DFT results

* VAu4 (C2/m), +3% biaxial strain in the (100) plane: r2SCAN-L net spin moment 0.00 μB per atom [lab value: unstrained VAu4 (Ni4Mo type, I4/m): saturation moment per atom = 0.184 μB]
* AuBiTe (C2/c), (001) in-plane biaxial strain of +1.6%: r2SCAN+D3(BJ)-ATM E$_{strained}$ − E$_{unstrained}$ 3.684 meV/atom, mean in-plane stress (negative in compression) 1.218 GPa
* NiPt$_{4}$Ag$_{3}$ (P3m1): MACE-MPA-0 (machine-learned potential) (remark: without LO-TO splitting) highest-frequency Γ mode without LO–TO splitting 214 cm^-1
* Cd7ZnSeTe7 (R3m), +2% biaxial strain in the (0001) plane, other dimensions held: MACE-MPA-0 (machine-learned potential) E$_{strained}$ − E$_{unstrained}$ 6.790 meV/atom, mean in-plane stress (negative in compression) 1.489 GPa
* Zr$_{2}$WGe$_{2}$ (P4/mbm): HSE formation energy -0.69 eV/atom
* SnGe$_{4}$SiN$_{8}$ (I$\bar{4}$): PET-OMat-S (machine-learned potential) (remark: without LO-TO splitting) highest-frequency Γ mode without LO–TO splitting 828 cm^-1
* Fe$_{2}$CoNi$_{4}$ (Imm2), lattice fixed to that of Fe$_{2}$PtNi$_{4}$: HISS N(E) within ~0.2 eV of E$_{F}$ 0.274 states/eV per atom, spin polarisation in the vicinity of the Fermi level -34.73 %, highest spin moment of any atom 3.363 μ_B
* Be$_{2}$HgSSe$_{2}$ (Cmc2$_{1}$): optB88-vdW calculated minimum direct band gap 1.912 eV
* Ag$_{3}$HfF$_{7}$ (Cm), ε_[100] = -2.4%, uniaxial: HSE calculated VBM–CBM gap 3.42 eV
* PtNi$_{7}$Ge$_{4}$ (P$\bar{3}$m1): HSE formation energy -0.33 eV/atom
* MgNa$_{2}$SnS$_{4}$ (P$\bar{4}$2m): evGW@r2SCAN calculated minimum direct band gap 4.264 eV
* UFe2Ge2 (No. 139): MACE-MPA-0 (machine-learned potential) (remark: doubtful: the cell is unstable against strain in DFT) incompressibility 161 GPa